{"formula": "Ba-Ir-Sn compound Ba2Ir3Sn5", "sg": "Ibam, No. 72", "xc": "r2SCAN", "ρλ product along the least favorable axis [×10⁻¹⁶ Ω m²]": 37.7}
{"formula": "Ca2MnGe2 (calcium manganese germanide)", "sg": "C2/m, No. 12", "xc": "r2SCAN", "ρλ product along the least favorable axis [×10⁻¹⁶ Ω m²]": 393}
{"formula": "CaPd9Sb2 (calcium palladium antimonide)", "sg": "P4/mmm, No. 123", "xc": "r2SCAN", "ρλ product along the least favorable axis [×10⁻¹⁶ Ω m²]": 30.0}
{"formula": "Sc-Mg-Ag compound Sc5MgAg3", "sg": "P6_3/mcm, No. 193", "xc": "r2SCAN", "ρλ product along the least favorable axis [×10⁻¹⁶ Ω m²]": 29.6, "transport spin polarization [%]": 21}